Ge3NiRhSc (space group I4/mmm) by r²SCAN → R at λ = 450 nm 52 %, R at λ = 550 nm 54 %, R at λ = 633 nm 54 %, R at λ = 650 nm 55 %
CaSr2Zn9 (space group R-3m) by r²SCAN → R at λ = 450 nm 60 %, R at λ = 550 nm 73 %, R at λ = 633 nm 79 %, R at λ = 650 nm 79 %
Mn6PtRh (space group P4/mmm) by r²SCAN → R at λ = 450 nm 55 %, R at λ = 550 nm 60 %, R at λ = 633 nm 61 %, R at λ = 650 nm 62 %
LaPt2Sn2 (space group P21/m) by r²SCAN → R at λ = 450 nm 38 %, R at λ = 550 nm 50 %, R at λ = 633 nm 54 %, R at λ = 650 nm 54 %
AuPd6Sb2 (space group C2/m) by r²SCAN → R at λ = 450 nm 47 %, R at λ = 550 nm 53 %, R at λ = 633 nm 56 %, R at λ = 650 nm 57 %
PdPtRhTa (space group I-4m2) by r²SCAN → R at λ = 450 nm 52 %, R at λ = 550 nm 52 %, R at λ = 633 nm 51 %, R at λ = 650 nm 52 %
FeV8 (space group I4/mmm) by r²SCAN → R at λ = 450 nm 53 %, R at λ = 550 nm 56 %, R at λ = 633 nm 58 %, R at λ = 650 nm 59 %
LaP4Pd6 (space group P-6m2) by r²SCAN → R at λ = 450 nm 38 %, R at λ = 550 nm 44 %, R at λ = 633 nm 47 %, R at λ = 650 nm 49 %
ScTl (space group P4/mmm) by r²SCAN → R at λ = 450 nm 52 %, R at λ = 550 nm 54 %, R at λ = 633 nm 53 %, R at λ = 650 nm 52 %
LuPtSi (space group Pnma) by r²SCAN → R at λ = 450 nm 40 %, R at λ = 550 nm 45 %, R at λ = 633 nm 43 %, R at λ = 650 nm 43 %
Rh6VZn5 (space group Cmmm) by r²SCAN → R at λ = 450 nm 59 %, R at λ = 550 nm 60 %, R at λ = 633 nm 60 %, R at λ = 650 nm 60 %
BaLaN2Rh2 (space group P-4m2) by r²SCAN → R at λ = 450 nm 45 %, R at λ = 550 nm 47 %, R at λ = 633 nm 41 %, R at λ = 650 nm 44 %
AlBa2GePd6 (space group C2/m) by r²SCAN → R at λ = 450 nm 54 %, R at λ = 550 nm 52 %, R at λ = 633 nm 49 %, R at λ = 650 nm 49 %
CaSc2Zn6 (space group P6/mmm) by r²SCAN → R at λ = 450 nm 39 %, R at λ = 550 nm 55 %, R at λ = 633 nm 61 %, R at λ = 650 nm 63 %
Br3Cl2NY4 (space group C2/m) by r²SCAN+rVV10 → R at λ = 450 nm 34 %, R at λ = 550 nm 33 %, R at λ = 633 nm 34 %, R at λ = 650 nm 37 %
Ga2RuY6 (space group P-62m) by r²SCAN → R at λ = 450 nm 44 %, R at λ = 550 nm 43 %, R at λ = 633 nm 47 %, R at λ = 650 nm 47 %
SrAu5Al3 (space group Cmcm) by r²SCAN → R at λ = 450 nm 57 %, R at λ = 550 nm 68 %, R at λ = 633 nm 69 %, R at λ = 650 nm 69 %
Sr2Pt4Zn3Si (space group P-4m2) by r²SCAN → R at λ = 450 nm 53 %, R at λ = 550 nm 58 %, R at λ = 633 nm 61 %, R at λ = 650 nm 61 %
Pd5Pt2Zr (space group Pbam) by r²SCAN → R at λ = 450 nm 59 %, R at λ = 550 nm 64 %, R at λ = 633 nm 67 %, R at λ = 650 nm 67 %
Fe3GeRh4 (space group P4/mmm) by r²SCAN → R at λ = 450 nm 64 %, R at λ = 550 nm 63 %, R at λ = 633 nm 62 %, R at λ = 650 nm 63 %
Sc4Se2SiTe (space group P2/m) by r²SCAN → R at λ = 450 nm 30 %, R at λ = 550 nm 37 %, R at λ = 633 nm 39 %, R at λ = 650 nm 39 %
CrFe4Pt (space group F-43m) by r²SCAN → R at λ = 450 nm 57 %, R at λ = 550 nm 54 %, R at λ = 633 nm 57 %, R at λ = 650 nm 58 %
Er2RuIn (space group P4/mmm) by r²SCAN → R at λ = 450 nm 49 %, R at λ = 550 nm 48 %, R at λ = 633 nm 51 %, R at λ = 650 nm 52 %
CuIr3Y2 (space group R-3m) by r²SCAN → R at λ = 450 nm 60 %, R at λ = 550 nm 54 %, R at λ = 633 nm 56 %, R at λ = 650 nm 57 %